Calculations on Ta diffusion in bulk Mo with RPBE (remark: the same calculation in r2SCAN missed its lab check) yield a Ta_Mo–V_Mo pair migration barrier of 1.26 eV.